First-principles data

Calculations on the (100) surface of CdHg2ZnS4 (space group I-42m) (8.6 Å film) with DFT-LDA yield a calculated min. direct gap of 1.000 eV.

Calculations on a samarium-for-lanthanum substitution (site 2 of 4) in LaP$_{2}$ (space group Cc, monoclinic) (1-in-8 replacement) with r2SCAN meta-GGA yield a net spin magnetic moment per cell of 5 μB and a maximum local spin moment of 5.360 μB.

With SevenNet-0 (machine-learned potential), we obtain for a cadmium-for-scandium substitution in Y$_{2}$ScRh$_{3}$ (space group P4/mmm, tetragonal) (1-in-4 replacement) an energy of substitution of 1.59 eV.

With GGA-PBEsol, we obtain for Zr3TaPt2Ge4 (space group Cm) a ΔE$_{f}$ of -0.78 eV per atom.